Computed values

Compound; Functional; Remark; Bond dissociation energy at 0 K [eV]
the gas-phase dissociation WOF4(OMe2) → WF4(OMe2) + O; PBE0-D3(BJ)//ωB97X-D3(BJ); not checked against measurements; 7.27
gas-phase dissociation CoCp(CO)2 → Co(CO)2 + Cp; PBE0-D3(BJ)//ωB97X-D3(BJ); not checked against measurements; 3.38
removal of one chlorine atom from an isolated MoOCl molecule to leave MoO; PBE0-D3(BJ)//ωB97X-D3(BJ); not checked against measurements; 4.66
removal of one chlorine atom from an isolated NiCl2(PH3) molecule to leave NiCl(PH3); r2SCAN-D4//ωB97X-D3(BJ); "not checked against measurements; the double hybrid and the other functionals disagree"; 3.15
removal of one fluorine atom from an isolated HfF4(CO) molecule to leave HfF3(CO); B2GP-PLYP-D3(BJ)//ωB97X-D3(BJ); not checked against measurements; 6.62
the gas-phase dissociation P(SH)2 → P(SH) + SH; ωB97M-V//ωB97X-D3(BJ); "not checked against measurements; a ground state's spin is unsure"; 2.80
gas-phase atomization of CdO to Cd + O; B2GP-PLYP-D3(BJ)//ωB97X-D3(BJ); "not checked against measurements; the neutral has a lower form"; 0.63
reaction Ir(PF3)(g) → Ir(g) + PF3(g); B2GP-PLYP-D3(BJ)//ωB97X-D3(BJ); "not checked against measurements; includes a large, rough spin-orbit shift"; 2.79